First-principles data

Crystal & Symmetry & Functional & Resistivity–mean free path product along the worst axis [×10⁻¹⁶ Ω m²] \\
\hline
AgPd6Se8 & No. 148 & r²SCAN & 33.5 \\
PrPt5 & No. 191 & r²SCAN & 14.3 \\
Pd13Sb2 & P-1 & r²SCAN & 20.3 \\
SrCoSn2 & No. 63 & r²SCAN & 85.9 \\